DFT results

Task: estimate the rev-vdW-DF2//r²SCAN+rVV10 result for tris(methylcyclopentadienyl)yttrium adsorbed on amorphous HfO2 with 6.7 OH per nm² (1.19 nm² cell) (remark: not checked against measurements; crowded by its periodic images; one patch of a glass that a learned potential made).
Answer: molecular adsorption energy (negative if bound) -1.33 eV

Q: What does optB88-vdW//r²SCAN+rVV10 give for bis(ethylcyclopentadienyl)ruthenium adsorbed on a full inhibitor layer of (dimethylamino)dimethyl(3,3,3-trifluoropropyl)silane (bound by SiMe2(C2H4CF3)(NMe2) + H* → SiC5H10F3* + C2H7N; 2.1 per nm²), less one molecule per cell, on a-SiO<sub>2</sub> with an OH site density of 4.1 sites/nm² (1.45 nm² of surface per supercell) (remark: not checked against measurements; one patch of a glass that a learned potential made; the slab has a lower form)?
A: The molecular adsorption energy (negative if bound) is -1.47 eV.

Task: estimate the transition-state theory on optB88-vdW//r²SCAN+rVV10 result for bis(ethylcyclopentadienyl)ruthenium adsorbed on a full inhibitor layer of 1,2-ethanedithiol (bound by ethanedithiol → C2H5S2* + ½ H2; 3.4 per nm²) on clean TiN (100) facet (1.78 nm² of surface per supercell) (remark: not checked against measurements; the reference layer relaxed to a lower form; with estimated vibrations).
Answer: Arrhenius activation energy of molecular desorption (250 °C) 0.95 eV, log10 of the rate constant of molecular desorption in s⁻¹ (150 °C) 6.9, log10 of the rate constant of molecular desorption in s⁻¹ (250 °C) 9.1 and log10 of the rate constant of molecular desorption in s⁻¹ (350 °C) 10.5

Q: What does transition-state theory on rev-vdW-DF2//r²SCAN+rVV10 give for the reaction [C4H9S]* + WCl5 → Cl* + [C4H9S]WCl4 at a full inhibitor layer of butanethiol (bound by BuSH → C4H9S* + ½ H2; 6.1 per nm²) on clean W(110) (in-plane cell area 1.48 nm², pressure of the gas 10 Pa) (remark: not checked against measurements; a higher saddle may lie on the way; an inhibitor lifts off the surface, over an unknown barrier; from a constrained structure, not a true saddle; includes a rearrangement of the surface; the top may be a constrained point on the way into the layer; with estimated vibrations)?
A: The log10 of the reverse rate constant in s⁻¹ (400 °C) is 8.8 and the log10 of the reaction probability per collision (400 °C) is -18.5.